First-principles data

Q: What does r²SCAN+rVV10 give for the band of the bend of GeH bonded to Ge and two Si (2 modes per cell) at the reacting site after the step Ge2H6(g) → Ge2H5* + H* (at the two atoms of one dimer (bare Ge and bare Ge)) on bare Si(001) slab with the (2×1) reconstruction (slab model with a cell area of 2.4 nm²) (remark: not checked against measurements; the product may have lower forms)?
A: The surface-normal component of the infrared intensity per cell is 0.4 km/mol.

Task: estimate the r²SCAN+rVV10 result for the band of the umbrella of CH3 bonded to O (mixed with the antisymmetric deformation of CH3 bonded to O; 2 modes per cell) at the reacting site after the step O-H* + SiPh(OMe)3 → O-SiPh(OMe)2* + MeOH on hydroxyl-terminated α-Al2O3(0001) (15.3 μ-OH/nm²) (slab model with a cell area of 1.4 nm²) (remark: not checked against measurements; the product may have lower forms).
Answer: surface-normal component of the infrared intensity per cell 1.2 km/mol

Q: What does GGA-PBEsol give for the band of the bend of CH bonded to two C and Ru (the 8th highest in wavenumber of 8 such; 2 modes per cell) at the reacting site after the step Ru(chd)(CO)3 → Ru(chd)(CO)2* + CO (chd = 1,3-cyclohexadiene) on hydroxylated (101) face of α-cristobalite SiO2 with 4.9 OH nm⁻² present as single silanols (slab model with a cell area of 1.6 nm²) (remark: not checked against measurements; the product may have lower forms)?
A: The surface-normal component of the infrared intensity per cell is 4.2 km/mol.

Q: What does GGA-PBEsol give for the band of the Si-N stretch of NH2 bonded to Si (2 modes per cell) at the reacting site before the step N-H* + SiMe3Cl → N-SiMe2Cl* + CH4 on β-Si3N4(0001) with 6.0 NH2 and 6.0 NH per nm² (1.5 nm² cell) (remark: not checked against measurements; rough, from few k-points)?
A: The absolute IR intensity A per cell (E ∥ surface, both directions summed) is 250 km/mol.

Q: What does r²SCAN+rVV10 give for the band of the bend of OH bonded to Ga and In (the higher in wavenumber of 2 such; one mode per cell) at the reacting site before the step O-GaMe2* + H2O → O-GaMe(OH)* + CH4 (earlier: GaMe3 binds at O-H and loses Me as CH4) on amorphous InGaZnO4 slab bearing 6.9 OH per square nanometer of surface (slab model with a cell area of 1.2 nm²) (remark: not checked against measurements; one small patch, and a learned potential made the glass)?
A: The surface-normal component of the infrared intensity per cell is 11 km/mol.

Q: What does rev-vdW-DF2 give for the band of the O-H stretch of hydrogen-bonded OH bonded to three Mg (the higher in wavenumber of 2 such; one mode per cell) at the reacting site after the step O-H* + Hf(NMe2)4 → O-Hf(NMe2)3* + HNMe2 on (111) surface of MgO, hydroxylated with 13.1 bridging OH per nm² (slab model with a cell area of 0.9 nm²) (remark: not checked against measurements; the product may have lower forms)?
A: The surface-normal component of the infrared intensity per cell is 100 km/mol.

Task: estimate the r²SCAN+rVV10 result for the band of the umbrella of CH3 bonded to N (one mode per cell) at the reacting site after the step NMe2* → NMe* + CH3* (earlier: NMe2 is adsorbed alone) on Ru(0001) with no preadsorbed species (slab model with a cell area of 1.0 nm²) (remark: not checked against measurements; the product may have lower forms).
Answer: surface-normal component of the infrared intensity per cell 3.1 km/mol